DFT results

Task: estimate the ωB97M-V//PBE0-D3(BJ) in PySCF result for the gas-phase reaction SiH3OCH(CH2N(CH3)2)(CH3) → Hdmap + SiH2 (Hdmap: 1-dimethylamino-2-propanol) (remark: not checked against measurements).
Answer: ΔrH(298 K) 311.9 kJ/mol

Task: estimate the PBE0-D3(BJ)//ωB97X-D3(BJ) result for the gas-phase reaction Mo(MeCp)(CO)(NO) + cyclo[NHSiH2NHSiH2] → MoH(cyclo[NSiH2NHSiH2])(MeCp)(CO)(NO) (second reactant: a molecular model of a silazane ring of two Si; surface modeled: silicon nitride) (remark: not checked against measurements; a structure keeps a stray imaginary mode).
Answer: ΔrH(298 K) -85.6 kJ/mol

Task: estimate the ωB97M-V//PBE0-D3(BJ) result for the gas-phase reaction Pt(iPr-amd)2 + H2O → Pt(OH)(iPr-amd) + HiPr-amd (iPr-amd: N,N'-diisopropylacetamidinato) (remark: not checked against measurements).
Answer: ΔH_rxn at 298 K 133.8 kJ/mol, G(products) − G(reactants) at 298 K and 1 bar 112 kJ/mol, G(products) − G(reactants) at 500 K and 1 bar 98 kJ/mol and G(products) − G(reactants) at 700 K and 1 bar 84 kJ/mol

Q: What does PBE0-D3(BJ)//ωB97X-D3(BJ) give for the formation of InCl2 and HCl from InCl3 and a free H atom via gas-phase abstraction?
A: The ΔrH(298 K) is -72.4 kJ/mol.

Q: What does ωB97M(2)//PBE0-D3(BJ) give for the gas-phase reaction GeMe3(OEt) → GeMe3(OH) + C2H4 (remark: not checked against measurements)?
A: The ΔH_rxn at 298 K is 59.0 kJ/mol.

Q: What does PBE0-D3(BJ) give for the gas-phase reaction Sc(Me-amd)3 → ScH(Me-amd)2 + CH3NC(CH3)NCH2 (Me-amd: N,N'-dimethylacetamidinate) (remark: not checked against measurements)?
A: The ΔrH(298 K) is 326.0 kJ/mol and the molar reaction entropy at 298 K, 1 bar is 184 J/(mol K).

Q: What does r²SCAN-D4//ωB97X-D3(BJ) give for the gas-phase ligand exchange Hf(CH3O)4 + Si2H6 → HfH(CH3O)3 + CH3OSiH2SiH3 (remark: not checked against measurements)?
A: The ΔrH(298 K) is 84.5 kJ/mol.

Q: What does ωB97M-V//ωB97X-D3(BJ) give for the protonolysis reaction NbCl5(g) + HI(g) → NbCl4I(g) + HCl(g) (remark: this method missed its lab check on transition metals' reaction enthalpies)?
A: The ΔrH(298 K) is 10.4 kJ/mol, the reaction Gibbs free energy (T = 100 °C, p = 1 bar) is 7.9 kJ/mol, the reaction Gibbs free energy (T = 200 °C, p = 1 bar) is 7.4 kJ/mol, the reaction Gibbs free energy (T = 300 °C, p = 1 bar) is 6.9 kJ/mol and the reaction Gibbs free energy (T = 400 °C, p = 1 bar) is 6.4 kJ/mol.